Simulation summary

[r²SCAN] LiNdSn₂ (Cmcm): volumetric mass density = 6.64 g/cc
[r²SCAN] Ba3Mg7Al2 (R-3m): volumetric mass density = 2.93 g/cc
[r²SCAN] La₃RhSn₅ (P-62m): volumetric mass density = 7.47 g/cc
[r²SCAN] BaRhO₃ (P6₃/mmc) (remark: elastically unstable): volumetric mass density = 6.69 g/cc
[r²SCAN] Mg₃Ag₂Zn₂Ga₄ (P-3m1): volumetric mass density = 5.75 g/cc
[r²SCAN] BaPd5Bi2 (Immm): volumetric mass density = 10.3 g/cc
[r²SCAN] Ca₁₀VO₄(PO₄)₅F₂ (Pm): volumetric mass density = 3.22 g/cc
[r2SCAN+rVV10] Ba₂CoIr (R3m) (remark: elastically unstable): volumetric mass density = 6.63 g/cc
[r²SCAN] SrCaPt₈B₂ (P6/mmm): volumetric mass density = 14.4 g/cc
[r²SCAN] CaRuZn₃ (Cmcm) (remark: elastically unstable): volumetric mass density = 6.34 g/cc
[r²SCAN] Sc₄FeZn (C2/c) (remark: elastically unstable): volumetric mass density = 4.05 g/cc
[r2SCAN+rVV10] Si₂TeSe₃ (Cm): volumetric mass density = 3.88 g/cc
[r²SCAN] Mn₃Fe₂ (P4₁32): volumetric mass density = 7.00 g/cc
[r2SCAN+rVV10] Ba₅P₃ (P6₃/mcm): volumetric mass density = 4.63 g/cc
[r²SCAN] In₅Sn₃ (P4/mmm) (remark: elastically unstable): volumetric mass density = 7.21 g/cc
[r²SCAN] MnBAsO (Pmc2₁): volumetric mass density = 4.40 g/cc
[r²SCAN] Pd₂Ag₃ (P4/mmm): volumetric mass density = 10.9 g/cc
[r²SCAN] Ba₂CuF₆ (C2/m): volumetric mass density = 5.77 g/cc
[r2SCAN+U] MnSnGeO₅ (C2/c): volumetric mass density = 5.51 g/cc
[r²SCAN] YbPd₃B (Pm-3m) (remark: elastically unstable): volumetric mass density = 10.7 g/cc
[r²SCAN] Ca₂AgAu₄Ga₃ (P-4m2): volumetric mass density = 9.52 g/cc
[r2SCAN+U+rVV10] Ga2TiF6 (P-3m1): volumetric mass density = 3.34 g/cc
[r²SCAN] Sr₂GaNbO₆ (I4/m): volumetric mass density = 5.88 g/cc
[r²SCAN] ZnGa₃Al₂ (P-1): volumetric mass density = 5.41 g/cc
[r2SCAN+U] Ce₃AmZr₄O₁₄ (R-3m): volumetric mass density = 6.73 g/cc
[r²SCAN] La₂Bi₄O₉ (P-3c1): volumetric mass density = 8.31 g/cc
[r²SCAN] CaSn₂S₃ (I4/mmm): volumetric mass density = 4.27 g/cc
[r²SCAN] Sr₂RhAu₃Sn₄ (P-4m2): volumetric mass density = 9.13 g/cc
[r2SCAN+rVV10] SrCu₂SnSe₄ (I222): volumetric mass density = 5.41 g/cc
[r²SCAN] Cr₂MnCo₅ (I4/mmm): volumetric mass density = 7.96 g/cc
[r²SCAN] Nb₃P₆TeO₂₄ (R3): volumetric mass density = 3.29 g/cc
[r²SCAN] AgAlS2 (R3m): volumetric mass density = 4.48 g/cc [experimental value: AgAlS2 (chalcopyrite, I-42d): density = 3.94 g/cm³]